Computed values

PBE predicts that tetragonal Ba1 Ca1 O6 Pb1 W1 (I-4, #82) has a ΔE$_f$ of -2.4 eV per atom.

SevenNet-0 (machine-learned potential) predicts that orthorhombic C1 Hf1 N4 Nb3 Zr1 (Imm2, #44) has a ΔE$_f$ of -1.2 eV per atom.

PBEsol gives orthorhombic In2 Mg1 Sn1 (Cmmm, #65) a ΔE$_f$ of -0.1 eV per atom.

LDA gives 2H-WTe$_2$ a ΔE$_f$ of -0.1 eV per atom. When WTe2 (Pmn21) is measured, the formation enthalpy is -38 kJ/mol (single crystal, 298.15 K, fluorine combustion calorimetry).

PBEsol gives orthorhombic In3 N7 Sc2 Y2 (Imm2, #44) a ΔE$_f$ of -1.0 eV per atom.

PBE predicts that monoclinic ordered Zr$_{0.8}$Ti$_{0.2}$C (C2/m, #12) has a ΔE$_f$ of -0.9 eV per atom.

PBE gives tetragonal ordered Ga$_{0.2}$Al$_{0.8}$As (I-4, #82) (remark: doubtful: it includes the strain energy of another functional's geometry) a ΔE$_f$ of -0.5 eV per atom.

PBEsol predicts that rhombohedral Hf1 O6 Sn1 Zn2 (R3, #146) has a ΔE$_f$ of -2.2 eV per atom.

PBE gives orthorhombic Al4 Co1 La1 (Pmma, #51) (remark: doubtful: it includes the strain energy of another functional's geometry) a ΔE$_f$ of -0.5 eV per atom.

LDA gives a 2D slab of orthorhombic ordered W$_{0.5}$Mo$_{0.5}$Te$_2$ (Pmn2$_1$, #31) (1 layer) (remark: doubtful: it includes the strain energy of another functional's geometry) a ΔE$_f$ of -0.1 eV per atom.

PBEsol predicts that vacancy-ordered double perovskite Cs2SnBr6 (Fm-3m) has a ΔE$_f$ of -1.4 eV per atom.

PET-OMat-S (machine-learned potential) gives Mo3ReS8 (Pm) (remark: doubtful: it includes the strain energy of another functional's geometry) a ΔE$_f$ of -0.7 eV per atom.